First-principles data

SCAN run on BaAl2S2Se2 in Cccm (remark: doubtful: it includes the strain energy of another functional's geometry) finished: E_f = -1.63 eV atom⁻¹
rVV10 run on ordered Zr0.5Ti0.5SeTe in P3m1 finished: E_f = -0.96 eV atom⁻¹
PET-MAD-S 1.6 (machine-learned potential) run on NaK2I3 (sodium potassium iodide) in I4/mmm finished: E_f = -1.74 eV atom⁻¹
r²SCAN+D4 run on BeZn3S4 (beryllium zinc sulfide) in P-43m finished: E_f = -1.09 eV atom⁻¹
PBEsol run on ScNbC2 (scandium niobium carbide) in R-3m finished: E_f = -0.69 eV atom⁻¹
r2SCAN run on Ag3SbS2Te2 in C2 finished: E_f = -0.11 eV atom⁻¹
r2SCAN run on ordered In0.5Ga0.5P0.25Sb0.75 in R3m finished: E_f = -0.25 eV atom⁻¹
PET-MAD-S 1.6 (machine-learned potential) run on CaPt2Zn3 intermetallic in P6/mmm finished: E_f = -0.72 eV atom⁻¹